Computed values

According to r2SCAN+rVV10, monoclinic ZnTlCsCl4 in P2_1/m has an electric field gradient V_zz at Cs of 2.90 ×10²¹ V/m², a (V_xx − V_yy)/V_zz at the Cs site of 0.19, a modulus of the cesium nuclear quadrupole coupling e²Qq/h of 0.241 MHz, a highest Cs NQR frequency of 0.051 MHz, an electric field gradient V_zz at Tl of 7.77 ×10²¹ V/m² and a (V_xx − V_yy)/V_zz at the Tl site of 0.57.

At the r2SCAN+rVV10 level, Cs2SiTe4 in C2/m shows an electric field gradient V_zz at Si of -2.32 ×10²¹ V/m² and a (V_xx − V_yy)/V_zz at the Si site of 0.19.

At the r²SCAN level, SrAgAu2Ga2 in P-3m1 shows an electric field gradient V_zz at Ga of 5.96 ×10²¹ V/m², a (V_xx − V_yy)/V_zz at the Ga site of 0.00, a modulus of the gallium nuclear quadrupole coupling e²Qq/h of 24.6 MHz and a highest Ga NQR frequency of 12.3 MHz.

At the r²SCAN level, monoclinic Ag9Ti in C2/m shows an electric field gradient V_zz at Ti of 2.44 ×10²¹ V/m², a (V_xx − V_yy)/V_zz at the Ti site of 0.55, a modulus of the titanium nuclear quadrupole coupling e²Qq/h of 14.5 MHz and a highest Ti NQR frequency of 3.02 MHz.

At the r²SCAN level, orthorhombic Ir2Rh2FeY2B4 in Fmmm shows an electric field gradient V_zz at B of 1.03 ×10²¹ V/m², a (V_xx − V_yy)/V_zz at the B site of 0.83, a modulus of the boron nuclear quadrupole coupling e²Qq/h of 1.01 MHz and a highest B NQR frequency of 0.561 MHz.

At the r²SCAN level, orthorhombic AlNi2 in Pnma shows an electric field gradient V_zz at Al of 1.05 ×10²¹ V/m², a (V_xx − V_yy)/V_zz at the Al site of 0.22, a modulus of the aluminum nuclear quadrupole coupling e²Qq/h of 3.73 MHz and a highest Al NQR frequency of 1.11 MHz.

According to r²SCAN, tetragonal U2LiKS5 in I4/mcm has an electric field gradient V_zz at K of -0.65 ×10²¹ V/m², a (V_xx − V_yy)/V_zz at the K site of 0.00, a modulus of the potassium nuclear quadrupole coupling e²Qq/h of 0.941 MHz, a highest K NQR frequency of 0.470 MHz, an electric field gradient V_zz at Li of -0.075 ×10²¹ V/m² and a (V_xx − V_yy)/V_zz at the Li site of 0.00.

According to r²SCAN, hexagonal BaZnBO3F in P-6 has an electric field gradient V_zz at O of 5.80 ×10²¹ V/m², a (V_xx − V_yy)/V_zz at the O site of 0.55, a modulus of the oxygen nuclear quadrupole coupling e²Qq/h of 3.59 MHz, a highest O NQR frequency of 1.02 MHz, an electric field gradient V_zz at F of 4.55 ×10²¹ V/m² and a (V_xx − V_yy)/V_zz at the F site of 0.00.